Task: estimate the PBEsol+D3 result for the (10-10) surface of Cs2LaAgI6 (P-3m1) (14.5 Å film) (remark: doubtful: it includes the strain energy of another functional's geometry).
Answer: surface energy 0.21 J/m2

Task: estimate the DFT-PBEsol result for a (10-11)-oriented surface of Se$_{2}$Y$_{3}$ (R-3c) (5.7 Å film).
Answer: work function 3.12 eV

Q: What does DFT-PBEsol give for Zn$_{Ti}$ in ramsdellite O$_{2}$Ti (1 in 8)?
A: The calculated gap between filled and empty levels is 0.000 eV.

Task: estimate the rVV10 result for a neutral S vacancy (site 2 of 6) in Sn2S3Te (P1) (24-atom cell, from the pure elements).
Answer: defect formation energy 1.39 eV